Simulation summary

At the RPBE//rev-vdW-DF2 level, CH2CCH* → CH2CC* + H*, Al/Cu-terminated η2-CuAl(001), axes b < c < a (remark: not checked against measurements) shows a ΔE of reaction with adsorbates at infinite separation of 0.64 eV.
At the hybrid DFT (HSE06) level, the Cd_Al defect in zinc-blende AlP in F-43m, No. 216 shows a shortest Cd–P bond length, q = 0 of 2.47 Å, a Cd off-site displacement, q = 0 of 0.07 Å, a shortest Cd–P bond length, q = -1 of 2.49 Å and a Cd off-site displacement, q = -1 of 0.04 Å.
According to r2SCAN+rVV10, a substrate-free HfO2 film 6 cation layers thick, cut parallel to the (001) plane of the antipolar Pbca crystal (indexed on a 10.0 × 5.2 × 5.0 Å cell, bare, doped with 2 N for O and 1 O vacancy per 52 Å² cell, dopants in the middle layers) (remark: not checked against measurements; the k-mesh can miss a band edge) has a surface ionization potential on the side where the vacuum level lies higher of 7.08 eV, an ionisation potential referenced to the lower of the two faces' vacuum levels of 4.77 eV, an electron affinity χ on the side with the higher vacuum level of 4.47 eV, a depth of the conduction band minimum below the lower of the two surface vacuum levels of 2.16 eV and a computed band gap (counting any surface states) of 2.61 eV.
According to DD-r2SCAN, the Te_O defect in bixbyite In2O3 in Ia-3, No. 206 (net spin 1 μB at charge +3 and 0 μB at charge +2, in a metastable form at charge +3) (remark: it has rearranged away from the named sites; one charge is never the lowest (negative U); such values missed their lab check) has a reorganisation energy λ for q = +3, starting at the q = +2 equilibrium geometry of 0.98 eV and a reorganisation energy λ for q = +2, starting at the q = +3 equilibrium geometry of 1.11 eV.
At the RPBE//rev-vdW-DF2 level, Sc(Me-amd)Cp2 adsorbed on Sc/Si-terminated ScSi(010) (axes c < a < b) (Me-amd: N,N'-dimethylacetamidinate) (remark: the same calculation in rev-vdW-DF2 missed its lab check; an adsorbate's ring lies on the surface, and has nearly left its metal; some starts fell apart, so it may be short-lived) shows an adsorption energy, with more negative values meaning stronger binding of 0.06 eV and an E_f (vs. Sc(s), CH4(g), NH3(g), H2(g)) of 15.14 eV.
According to transition-state theory on r2SCAN+rVV10, a single Pb adatom on monolayer MoTe2 (remark: this method missed its lab check on barriers; the prefactor is assumed, and may be tenfold off) has a rate constant k_hop(25 °C) per path, easiest direction of 5e+10 s⁻¹ and a rate constant k_hop(100 °C) per path, easiest direction of 1.6e+11 s⁻¹.
At the BEEF-vdW on rev-vdW-DF2 geometries level, an ordered monolayer of the carboxylic acid C12H24O3 (R-COOH → RCOO* + H*, R = 11-hydroxyundecyl, H* on a surface anion) on pristine (111) face of Cu2O (4.84 molecules per nm², 3 per cell) (remark: this kind of calculation missed its lab check; such changes were mostly too negative; a non-stoichiometric surface may be more stable; not every molecule is bonded to the surface; protons moved, so the layer isn't quite the equation's product; includes a rearrangement of the surface) shows a coating-induced work function change Δφ from the vacuum level shift under flat-band conditions of -1.77 eV.
According to LAK with a full core hole on r2SCAN geometries, an O atom (of a hydroxyl; neighbours In at 2.13 Å (which has 6 O), In at 2.29 Å (6 O), In at 2.31 Å (5 O); H at 0.989 Å; 0.99 Å from the defect) at interstitial H (charge +1; as a hydroxyl; nearest metals In at 2.3 Å, In at 2.6 Å, In at 2.7 Å, In at 2.7 Å and Ga at 3.0 Å) in indium gallium oxide (amorphous, 2 In per 1 Ga) (remark: such values missed their lab check; a learned potential made the glass) has an O K-edge XAS onset shift vs. the same atom in the defect-free structure of 1.63 eV and a ΔE_centroid (O K-edge XAS, relative to the same atom without the defect) of 0.83 eV.
At the DFT (r2SCAN) level, a Ga atom (bonded to 4 O; 3.01 Å from the defect) at an O vacancy holding one H (charge +1; as H on metal; the missing O was bonded to 2 Ga and 1 Zn; nearest metals Ga at 1.6 Å, Zn at 2.6 Å, Ga at 2.7 Å, Ga at 2.9 Å and Ga at 3.1 Å) in amorphous In-Ga-Zn oxide (In:Ga:Zn = 1:2:1) (remark: not checked against measurements; a learned potential made the glass; without the cell's charged background, about 0.2 eV higher per unit of positive charge; with the core hole its sign may differ) shows a Ga 1s XPS binding energy shift (initial-state approximation) referenced to the mean of all Ga sites in the defect-free film of -0.06 eV and an initial-state chemical shift of the Ga 1s XPS binding energy from the same atom's defect-free value of 0.13 eV.
At the LAK on r2SCAN geometries level, an O atom (bonded to 1 Ga and 3 Zn; to 1 Ga and 2 Zn without the defect; 3.30 Å from the defect) at interstitial H (charge -1; as a hydroxyl; nearest metals Zn at 2.4 Å, Zn at 2.4 Å, Zn at 2.5 Å, Zn at 2.6 Å and Ga at 2.7 Å) in gallium zinc oxide (amorphous, 1 Ga per 1 Zn) (remark: such values missed their lab check; a learned potential made the glass; metals trap two of the electrons; includes a lasting rearrangement of the glass) shows a ¹⁷O quadrupole coupling C_Q (eQV_zz/h) of -2.52 MHz.
According to hybrid DFT (HSE06), the Pt_Ge defect in diamond-cubic Ge in Fd-3m, No. 227 (in its lowest form at each charge) has a lowest principal value of the elastic dipole tensor for q = +1, E_F = E_VBM (positive = expansive) of -3.1 eV, an intermediate principal value of the elastic dipole tensor (positive = expansive) for charge state +1, Fermi level at the VBM of -2.5 eV and a largest eigenvalue of the defect force-dipole tensor at charge +1, with the Fermi level at the valence band edge (positive when the defect expands the lattice) of 4.5 eV.
According to r2SCAN+rVV10, the reaction O-SiH(NMe2)2* + H2O → O-SiH(NMe2)(OH)* + HNMe2 (co-reactant's ligand exchange; following O-H* + SiH(NMe2)3 → O-SiH(NMe2)2* + HNMe2; the grafted Si is bonded to one O of the surface) on hydroxylated α-Al2O3(0001) (15.3 bridging OH nm⁻²) (1.37 nm² cell) (remark: this method missed its lab check on barriers; a higher saddle may lie on the way) has an E_a (from the adsorbed state) of 1.93 eV, a transition state energy E_TS referenced to the non-interacting reactants of 1.22 eV and a backward activation energy from the adsorbed product complex of 2.60 eV.
At the DD-PBE0 level, F on O's site in amorphous InGaZnO4 (at an O site originally bonded to Ga at 1.83 Å, Zn at 1.93 Å, Zn at 1.96 Å, Fermi level at the conduction band minimum, against ½F2 and ½O2) (remark: a learned potential made the glass; not checked against measurements; one site in one model; includes a lasting rearrangement of the glass) shows an E_form, charge state +1 of -1.02 eV.
According to PBEsol on HSE06 geometries, the (As_Si + Mg_Si) complex in 4H-SiC (4H polytype, charge 0, spin 1/2, on the quasi-cubic site of Si and the quasi-cubic site of Si, about C1 symmetry, nucleus: Si with 4 C at 1.85 to 1.89 Å, 1.85 Å from the atom with the most spin, the lower in isotropic coupling's size of 2 such) has an atomic spin population (Voronoi partitioning) of 0.008 electrons.
At the PBE0-D3(BJ)/SMD//B3LYP-D4 level, GeH(GeH3)(OH)-GeH3 + H2O + H3O⁺ in water, Ge-Ge bond cleavage by acid hydrolysis (cluster model of germanium) (3 further explicit waters, etchant at 1 mol/L, direct path with no adduct) (remark: this method missed its lab check; probably too high, as the hydronium must stay beside the bond) shows a G(reactant complex) − G(separated reactants) at 25 °C of 14.1 kJ/mol, a ΔG_TS (relative to separated reactants, Ge-O formation, Ge-Ge cleavage, H transfer, T = 25 °C) of 168.3 kJ/mol and a Gibbs energy ΔG of the post-reactive complex relative to the reactants at infinite separation (25 °C) of 29.5 kJ/mol.
According to DFT (r2SCAN), an H atom (of a hydroxyl; nearest O at 0.981 and 1.87 Å; its O has Zn at 2.00 Å (which has 4 O), Zn at 2.05 Å (4 O), Zn at 2.34 Å (5 O)) at interstitial H (charge +1; as a hydroxyl; nearest metals Zn at 2.3 Å, Zn at 2.4 Å, Ga at 2.6 Å, Zn at 2.7 Å and Zn at 3.1 Å) in gallium zinc oxide (amorphous, 1 Ga per 2 Zn) (remark: such values missed their lab check, which had only other elements; a learned potential made the glass; includes a lasting rearrangement of the glass) has a ²H quadrupole coupling constant C_Q of 0.246 MHz and a η (EFG) of 0.03.
According to G0W0@ωB97X-D3(BJ)//ωB97X-D3(BJ), gaseous LiCl (name: lithium chloride) (remark: not checked against measurements) has a binding energy of occupied level 2 counted down from the HOMO, degenerate levels counted once of 10.7 eV and a binding energy of occupied level 3 counted down from the HOMO, degenerate levels counted once of 22.7 eV.
At the rev-vdW-DF2//r2SCAN+rVV10 level, the reaction HBr(g) → Br(surface) + 1/2 H2(g) on bare Mo(211) following bromine adsorption, 6.2 × 10¹⁴ cm⁻² Br added (0.97 nm² cell) (remark: r2SCAN+rVV10 missed its lab check; r2SCAN+rVV10's magnetism here may be an artefact) shows a cumulative average reaction energy up to this coverage, starting from zero of -2.36 eV.
According to B3LYP-D4/C-PCM, the fourth transition state in the aqueous cleavage of the Si-O bond of SiF3-OSiH3 (a cluster model of SiO2) by F⁻ (2 further explicit waters, etchant at 1 mol/L, associative path; at this point: Si-O breaks) has a length of the Si–O bond to the leaving group of 2.681 Å and a magnitude of the imaginary vibrational frequency of 61 cm⁻¹.
At the r2SCAN with half a core hole level, an O atom (neighbours Ga at 1.85 Å (which has 4 O), Ga at 1.86 Å (5 O), Zn at 1.91 Å (4 O)) in amorphous In-Ga-Zn-O (In:Ga:Zn = 2:1:3) (defect-free, quenched sample 1, 1 eV broadening, energy scale calibrated to ZnO's measured peak) (remark: not checked against measurements; a learned potential made the glass) shows a maximum cross-section σ_max of the 1st of 4 O K-edge absorption peaks of 1.22 Mb, a cross section at the 2nd of 4 maxima in the O K-edge NEXAFS of 0.91 Mb, an O K-edge absorption cross section at the 3rd of 4 peaks of 0.82 Mb and an O K-edge absorption cross section at the 4th of 4 peaks of 0.59 Mb.
According to HISS, a single oxygen vacancy near the interface between (100)-oriented orthorhombic Hf0.5Zr0.5O2 and the amorphous SiO2 beneath it (0.3 Å into the orthorhombic Hf0.5Zr0.5O2 from interface 2) (remark: one site in one model; a metastable level in HSE06; the defect moves or rebonds away from this site; the same calculation in HSE06 missed its lab check) has a Fermi energy, from the orthorhombic Hf0.5Zr0.5O2 VBM, at which charge states +2 and +1 are equally stable of 5.09 eV and a Fermi energy, from the orthorhombic Hf0.5Zr0.5O2 VBM, at which charge states +1 and 0 are equally stable of 3.95 eV.
At the DFT (r2SCAN) level, Sn on Ga's site next to Zn on Ga's site in wurtzite GaN in P63mc (in its lowest form at each charge) (remark: not checked against measurements) shows a minimum principal component of the elastic dipole tensor for q = 0 (positive = expansive) of 9.4 eV, a middle principal value of the elastic dipole tensor P_ij at q = 0 (positive = expands the crystal) of 10.2 eV and a largest principal value of the elastic dipole tensor in charge state 0 (positive for lattice expansion) of 10.2 eV.
According to r2SCAN on r2SCAN+rVV10 geometries, a surface Si atom (bonded to H and 3 N; 0.3 Å below the adsorbate-free surface's top heavy atom) beside intact adsorbed SiHMe3 on clean β-Si3N4(0001) surface (coverage 0.67 per nm²) (remark: the surface is metastable, as it has a lower form; at best metastable, as a reacted form is lower) has an initial-state Bader charge of Si (no core hole) of 2.97 e and an atoms-in-molecules (AIM) charge on Si with the core vacancy present and its charge counted of 2.75 e.
At the hybrid DFT (HSE06) level, the Mg_Al defect in ordered AlSb0.125As0.875 in F-43m, No. 216 (an ordered alloy, on the 16e site with 3 As + 1 Sb neighbours at a mean 2.49 Å) (remark: may be too deep; not checked against measurements) shows a (0/-1) thermodynamic transition level above the valence band edge of 0.39 eV and a (0/-1) thermodynamic transition level below the conduction band edge of 1.27 eV.